{"compound": "SrMgAlSn2", "space_group": "I-4m2", "system": "Ga substituting for Sn, 1 in 10", "method": "rev-vdW-DF2", "remark": "doubtful: it includes the strain energy of another functional's geometry", "substitution energy E_sub [eV]": -0.2}
{"compound": "BaMg2Ag2Ga2", "space_group": "R-3m", "system": "Zn substituting for Ga, 1 in 8", "method": "HSE06", "substitution energy E_sub [eV]": 0.4}
{"compound": "Ba2Pt3PdGa4", "space_group": "C222", "system": "Pb_{Ga} center (site 2 of 3), 1 in every 12 substituted", "method": "HSE06", "substitution energy E_sub [eV]": 0.7}
{"compound": "Cd2GeAs4", "space_group": "Pnma", "system": "Cu_{Ge} center, 1 in every 4 substituted", "method": "HSE06", "remark": "doubtful", "substitution energy E_sub [eV]": 2.0}
{"compound": "Cd5Zn2S7", "space_group": "P1", "system": "Al substituting for Cd (site 5 of 5), 1 in 10", "method": "HSE06", "remark": "doubtful: it includes the strain energy of another functional's geometry", "substitution energy E_sub [eV]": 0.4}
{"compound": "D022 NbPd3", "space_group": "I4/mmm", "system": "Ag substituting for Pd (site 1 of 2), 1 in 27", "method": "PBEsol", "substitution energy E_sub [eV]": 0.9}
{"compound": "TiSi3TaC5", "space_group": "P3m1", "system": "Zr substituting for Ta, 1 in 4", "method": "r2SCAN", "substitution energy E_sub [eV]": 0.0}
{"compound": "Cd2Zn4S3Se3", "space_group": "Pm", "system": "Sb_{Se} center (site 2 of 3), 1 in every 6 substituted", "method": "MACE-MPA-0+D3(BJ) (machine-learned potential)", "substitution energy E_sub [eV]": 2.1}
{"compound": "SrAu2ZnSn", "space_group": "I-4m2", "system": "Al_{Zn} center, 1 in every 5 substituted", "method": "r2SCAN+rVV10", "remark": "doubtful: it includes the strain energy of another functional's geometry", "substitution energy E_sub [eV]": -0.3}
{"compound": "HfW3C4", "space_group": "P-1", "system": "Zr substituting for W (site 2 of 2), 1 in 12", "method": "HSE06", "remark": "doubtful: it includes the strain energy of another functional's geometry", "substitution energy E_sub [eV]": -3.2}
{"compound": "mercury(II) tungstate", "space_group": "C2/c", "system": "F_{O} center (4-fold site), 1 in every 16 substituted", "method": "r2SCAN+rVV10", "remark": "doubtful: it includes the strain energy of another functional's geometry", "substitution energy E_sub [eV]": 0.4}
{"compound": "SrSiO3", "space_group": "Pm-3m", "system": "S substituting for O, 1 in 24", "method": "SevenNet-0 (machine-learned potential)", "substitution energy E_sub [eV]": 4.0}